DFT results

Within r2SCAN, CuPd₄Y₂As₃ (P4̄m2) is found to have a maximum ρλ over the transport axes of 29.9 ×10⁻¹⁶ Ω m². SnZnRu₂Sc₄ (R3̄m) was studied in r2SCAN, where its maximum ρλ over the transport axes equals 18.0 ×10⁻¹⁶ Ω m². SnGaMn (I4/mmm) was studied in r2SCAN, where its maximum ρλ over the transport axes equals 14.5 ×10⁻¹⁶ Ω m². ZnRu₂Y₂ (Immm) was studied in r2SCAN, where its maximum ρλ over the transport axes equals 19.0 ×10⁻¹⁶ Ω m² and its spin polarization P of the electric current equals -7 %.